First-principles data

| formula | symmetry | method | result | observed |
|---|---|---|---|---|
| chalcopyrite AgAlSe2 | I-42d | DFT (PBE) | lattice parameter a 6.029 Å; length of lattice vector c 11.12 Å; volumetric mass density 4.810 g cm⁻³; mean nearest-neighbour distance 2.488 Å; smallest first-neighbour distance of aluminum 2.425 Å; distance from aluminum to the furthest atom in its first coordination sphere 2.425 Å | a = 5.968, c = 10.77 Å (chalcopyrite, 298 K), density 5.07 g/cm³ (chalcopyrite, X-ray) |
| HfSnS4 | C2/m | PBE+D3(BJ) | N(E) within ~0.4 eV of EF 0.096 states/eV per atom | - |